formula & system & theory & remark & result \\
\hline
SnO2 (P42/mnm) with H on 1.04% of the O sites (5.7×10²⁰ cm⁻³) & periodic array of neutral dopants, at the undoped r2SCAN lattice, no spin-orbit coupling & LAK on r²SCAN geometries & not checked against measurements & Fermi level above the conduction band edge (undoped host with as many electrons in rigid bands) 0.861 eV; density of states at the Fermi level (undoped host with as many electrons in rigid bands) 1.2e+21 per eV per cm³ \\
SnO2:Mo (P42/mnm, 6.25% of the Sn sublattice, [Mo] = 1.7×10²¹ cm⁻³) & neutral dopants arranged periodically, fixed undoped r2SCAN cell, without spin-orbit interaction & r²SCAN & not checked against measurements; dopant states pin the Fermi level, so the carrier count is an estimate & Fermi level above the conduction band edge (undoped host with as many electrons in rigid bands) 0.218 eV; density of states at the Fermi level (undoped host with as many electrons in rigid bands) 3.8e+20 per eV per cm³ \\
Te-doped 3C-SiC (F-43m, 4.5×10²⁰ cm⁻³, 0.926% of Si sites substituted) & neutral dopants arranged periodically, fixed undoped r2SCAN cell, without spin-orbit interaction & LAK on r²SCAN geometries & not checked against measurements & Fermi level above the conduction band edge (undoped host with as many electrons in jellium) 0.457 eV \\
SiGe (F-43m) at 6.25% Bi occupancy of the Ge site (1.5×10²¹ Bi atoms per cm³) & ordered alloy phase, periodic dopants in the neutral charge state, undoped r2SCAN lattice vectors, spin-orbit effects omitted & HSE06 on r²SCAN geometries & not checked against measurements & Fermi level above the conduction band edge (undoped host with as many electrons in rigid bands) 0.370 eV; density of states at the Fermi level (undoped host with as many electrons in rigid bands) 6.8e+21 per eV per cm³ \\
Ta-substituted InGaZnO4 (R3m, 11.1% of the Ga sublattice, 1.4×10²¹ cm⁻³) & non-SOC calculation, crystal with distinct Ga and Zn layers, ordered array of charge-neutral dopants, undoped lattice constants from r2SCAN & LAK on r²SCAN geometries & not checked against measurements & Fermi level above the conduction band edge (undoped host with as many electrons in rigid bands) 1.848 eV; density of states at the Fermi level (undoped host with as many electrons in rigid bands) 3.1e+21 per eV per cm³ \\
1.0×10²¹ cm⁻³ N-doped SiC (polytype 4H, P63mc, C-site dopant fraction 2.08%) & ordered neutral k-site dopants, 4 Si neighbors, undoped-host lattice (r2SCAN), site sym. 3m, w/o SOC & HSE06 on r²SCAN geometries & not checked against measurements; another form is close in energy, and other methods may prefer it & Fermi level above the conduction band edge (undoped host with as many electrons in rigid bands) 0.329 eV; density of states at the Fermi level (undoped host with as many electrons in rigid bands) 6.5e+21 per eV per cm³ \\
3C-SiC (F-43m) with Bi on 6.25% of the Si sites (3.0×10²¹ cm⁻³) & periodic array of neutral dopants, at the undoped r2SCAN lattice, no spin-orbit coupling & LAK on r²SCAN geometries & not checked against measurements & Fermi level above the conduction band edge 0.895 eV \\
Si3Ge (P-4m2) with P on 2.08% of the Si sites (7.5×10²⁰ cm⁻³) & ordered alloy, periodic array of neutral dopants, site beside 4 Si, at the undoped r2SCAN lattice, site symmetry -42m, no spin-orbit coupling & TASK on r²SCAN geometries & not checked against measurements; another form is close in energy, and other methods may prefer it & Fermi level above the conduction band edge (undoped host with as many electrons in rigid bands) 0.456 eV; density of states at the Fermi level (undoped host with as many electrons in rigid bands) 4e+21 per eV per cm³ \\
ZnO (P63mc) with La on 2.78% of the Zn sites (1.2×10²¹ cm⁻³) & periodic array of neutral dopants, at the undoped r2SCAN lattice, no spin-orbit coupling & TASK on r²SCAN geometries & not checked against measurements & Fermi level above the conduction band edge (undoped host with as many electrons in rigid bands) 1.139 eV; density of states at the Fermi level (undoped host with as many electrons in rigid bands) 2e+21 per eV per cm³ \\
P63mc 4H-SiC with 0.781% substitution of Si by P (3.8×10²⁰ cm⁻³) & ordered neutral k-site dopants, 4 C neighbors, undoped-host lattice (r2SCAN), site sym. 3m, w/o SOC & LAK on r²SCAN geometries & not checked against measurements; another form is close in energy, and other methods may prefer it & Fermi level above the conduction band edge 0.203 eV \\
F-43m InAs host with sulfur incorporated at 3.7% of the arsenic lattice positions (6.6×10²⁰ cm⁻³) & periodic doping, neutral charge state, lattice vectors held at pristine r2SCAN+rVV10 values, SOC off & r²SCAN & not checked against measurements; the sampled k-points may miss some valleys & Fermi level above the conduction band edge (undoped host with as many electrons in jellium) 1.343 eV \\
F-43m GaAs host with silicon incorporated at 3.12% of the gallium lattice positions (6.9×10²⁰ cm⁻³) & neutral dopants arranged periodically, fixed undoped r2SCAN cell, without spin-orbit interaction & TASK on r²SCAN geometries & not checked against measurements; the sampled k-points may miss some valleys & Fermi level above the conduction band edge (undoped host with as many electrons in jellium) 0.654 eV \\
Ia-3 phase of In2O3 in which zirconium substitutes for 6.25% of the indium atoms (1.9×10²¹ dopants per cm³) & neutral impurity under periodic boundary conditions, site surrounded by 6 O, site-symmetry group 2, cell held at the undoped r2SCAN lattice, without spin-orbit coupling & LAK on r²SCAN geometries & not checked against measurements; another form is close in energy, and other methods may prefer it & Fermi level above the conduction band edge 1.532 eV \\
F-43m InAs host with tellurium incorporated at 3.7% of the arsenic lattice positions (6.6×10²⁰ cm⁻³) & periodic doping, neutral charge state, lattice vectors held at pristine r2SCAN+rVV10 values, SOC off & r²SCAN & not checked against measurements; the sampled k-points may miss some valleys & Fermi level above the conduction band edge 1.320 eV \\
F-43m InAs host with germanium incorporated at 3.12% of the indium lattice positions (5.6×10²⁰ cm⁻³) & periodic doping, neutral charge state, lattice vectors held at pristine r2SCAN+rVV10 values, SOC off & LAK on r²SCAN geometries & not checked against measurements & Fermi level above the conduction band edge (undoped host with as many electrons in rigid bands) 1.183 eV; density of states at the Fermi level (undoped host with as many electrons in rigid bands) 3.2e+21 per eV per cm³ \\
F-43m SiGe host with antimony incorporated at 1.56% of the germanium lattice positions (3.7×10²⁰ cm⁻³) & ordered alloy phase, periodic dopants in the neutral charge state, undoped r2SCAN lattice vectors, spin-orbit effects omitted & LAK on r²SCAN geometries & not checked against measurements & Fermi level above the conduction band edge 0.141 eV \\